Computed values

* orthorhombic InScO₃ (Pna2₁): r2SCAN+D3(BJ)-ATM average ε∞ 4.543, static refractive index n(0) averaged over directions 2.131
* monoclinic CaBaLi₂SbAs (C2/m): PBEsol (remark: doubtful: it relaxed to a cell whose proportions differ from the given one's by over 8%) average ε∞ 10.60, static refractive index n(0) averaged over directions 3.256
* trigonal ZnCaFr₂I₆ (P-3m1): HLE16 average ε∞ 2.959, static refractive index n(0) averaged over directions 1.720, birefringence n∥ − n⊥ relative to the optic axis 0.039
* tetragonal MgCaAsBr (P4/nmm): LDA average ε∞ 8.338, static refractive index n(0) averaged over directions 2.888, birefringence n∥ − n⊥ relative to the optic axis -0.396
* trigonal AcLiSbH (P3m1): PBEsol (remark: doubtful) average ε∞ 12.16, static refractive index n(0) averaged over directions 3.488
* rhombohedral PbCaS₂ (R-3m): r2SCAN average ε∞ 6.771, static refractive index n(0) averaged over directions 2.602, birefringence n∥ − n⊥ relative to the optic axis -0.061
* orthorhombic ZnCdMg₂Se₄ (Pmm2): r2SCAN+D3(BJ)-ATM average ε∞ 5.215, static refractive index n(0) averaged over directions 2.284
* rhombohedral Cu₃K₂CsAs₂ (R-3m), at 4 GPa: EV93 (remark: doubtful) average ε∞ 8.270, static refractive index n(0) averaged over directions 2.876
* tetragonal HgNa₂Se₂ (I4/mmm), +0.8% biaxial strain in the (001) plane: r2SCAN average ε∞ 4.102, static refractive index n(0) averaged over directions 2.025
* Cs2Sb2STe3 (P1): r2SCAN+D4 average ε∞ 5.892, static refractive index n(0) averaged over directions 2.427
* monoclinic GaKGeSe₂S₂ (C2): PBEsol average ε∞ 5.480, static refractive index n(0) averaged over directions 2.341
* Ag2HgBr2I2 (P1), +1.5% biaxial strain in the (010) plane, other dimensions held: PBEsol (remark: doubtful) average ε∞ 5.334, static refractive index n(0) averaged over directions 2.310